Calculated properties

With PBEsol, we obtain for Al2LuLaO6 (Imm2) a volumetric mass density of 7.399 g/cm3, a mean nearest-neighbour distance of 1.973 Å, a cell length a of 5.282 Å, a cell parameter along the b axis of 7.455 Å, a lattice parameter c of 5.287 Å and a mean La–neighbor distance (12 nearest neighbors) of 2.659 Å.

Calculations on Ag2Pd(001) (Immm) (17.3 Å thick layer) with revPBE (remark: doubtful: it includes the strain energy of another functional's geometry) yield a γ_surf of 0.8 J m⁻².

With HSE06@PBE, we obtain for AlN(10-10) (10.8 Å thick layer) a calculated Eg^dir of 3.929 eV. When bulk AlN (hexagonal, P63mc) is measured, the band gap is 6.28 eV (0 K).

With PBEsol, we obtain for Fe2MoB4(001) (Immm) (6.3 Å thick layer) a total magnetic moment per atom of 0.5 μB per atom.

Calculations on a neutral V_{N} center in ZrHfCN (P4/mmm) (calculated in a cell of 32 atoms) with PBEsol yield a N(E) within ~0.4 eV of EF of 0.238 states/eV per atom.

Calculations on Na4SeSO8 (F222) with LDA yield an electron effective mass m* of 0.65 m_0.

Calculations on HfWO4(100) (Pmmm) (7.6 Å thick layer) with PBEsol yield a work function φ of 3.5 eV.

With LDA, we obtain for the (11-20) facet of nickeline (NiAs) (P63/mmc) (3.6 Å thick layer) a work function φ of 4.8 eV.

With LDA, we obtain for a neutral Ga-on-V antisite in Mg2GaVP4 (I-4) (32-atom cell) a M_tot per cell of 0.000 Bohr magnetons and a largest local spin magnetic moment μ_spin of 0.000 Bohr magnetons.

Calculations on CoZnO2 (R-3m) with PBEsol (remark: not the ground state) yield a cell length a of 2.934 Å and a lattice parameter c of 15.14 Å.

Calculations on InP(110) (4.2 Å thick layer) with LDA yield an electron affinity (EA) of 3.9 eV. Measurements on it find an electron affinity of 4.38 eV (single crystal, (110) face, photoelectric threshold minus gap).

With r²SCAN+D3(BJ), we obtain for In6As3Sb2P (P31m) (remark: doubtful: so small a gap may close between the k-points) a calculated bandgap energy of 0.0 eV.

Calculations on MoTaC2 (P-6m2) with r2SCAN yield a cell length a of 2.973 Å and a lattice parameter c of 5.690 Å.

Calculations on the (110) surface of NaI (Fm-3m) (11.3 Å film) with PW91 (remark: doubtful: it includes the strain energy of another functional's geometry) yield a γ_surf of 0.2 J m⁻².

With PBE, we obtain for a neutral V_{Ag} center (site 2 of 2) in AgNaCl2 (P2/m) (24-atom supercell, referenced to the pure elements) a formation enthalpy of 0.8 eV.

Calculations on a S_{Se} center (site 2 of 3) in Ga4TeSe3 (P3m1) (1-in-12 replacement) with RPBE+D3 yield a calculated gap between the highest occupied and lowest unoccupied levels of 0.729 eV.